Task: estimate the r²SCAN result for GeRuS (Pmn2_1, no. 31) (for T = 300 K).
Answer: phonon frequency below which 50% of the heat is carried for a grain size of 100 nm 92 1/cm and phonon frequency below which 90% of the heat is carried for a grain size of 100 nm 143 1/cm

Q: What does r²SCAN give for ZnCdMg14O16 (Pmmm, no. 47) (for T = 600 K)?
A: The phonon frequency below which 50% of the heat is carried for a grain size of 100 nm is 118 1/cm and the phonon frequency below which 90% of the heat is carried for a grain size of 100 nm is 361 1/cm.